Simulation summary

- Zr-Au-Ga-Sn compound ZrAuGaSn (space group Pmmm, No. 47): r2SCAN meta-GGA wavelength (dip in reflectance) 660 nm, reflectance (dip in reflectance) 52 %
- scandium ruthenium boride ScRu₂B₃ (space group Cmcm, No. 63): r2SCAN meta-GGA wavelength (dip in reflectance) 680 nm, reflectance (dip in reflectance) 49 %